Simulation summary

With transition-state theory on HSE06-D3(BJ)//r2SCAN+rVV10, we obtain for the reaction [C2H3O2]* + Ru(EtCp)2 → EtCp* + [C2H3O2]Ru(EtCp) (Ru(EtCp)2 = bis(ethylcyclopentadienyl)ruthenium) at a full inhibitor layer of acetic acid (bound by AcOH + OH* → C2H3O2* + H2O; 3.4 per nm²), less one molecule per cell, on amorphous SiO2 with 4.1 OH per nm² (1.45 nm² cell, gas at 10 Pa) (remark: not checked against measurements; from a constrained structure, not a true saddle; one patch of a glass that a learned potential made; the slab has a lower form; with estimated vibrations) a log10 of the net rate per site in s⁻¹, ignoring competing reactions (150 °C) of -34.4, a log10 of the net rate per site in s⁻¹, ignoring competing reactions (250 °C) of -28.5 and a log10 of the net rate per site in s⁻¹, ignoring competing reactions (350 °C) of -24.4.